{"formula": "TiO₂ with an amorphous structure", "case": "reaction Ti-O + H2O → Ti-OH + H-O of one molecule with one Ti-O bond, reaction product for a single bond of length 1.92 Å selected for low TS energy, target Ti bound to 5 O, departing O bound to 3 Ti at 105° and 114° from the bond", "xc": "r²SCAN+rVV10", "remark": "a learned potential made the glass; other bonds change too; the attacked bond doesn't fully break", "Bader charge of the attacked Ti [e]": 2.34, "Bader charge of the leaving O [e]": -1.32, "Bader charge of the molecule's O [e]": -1.24, "Bader charge of the transferred H [e]": 0.68}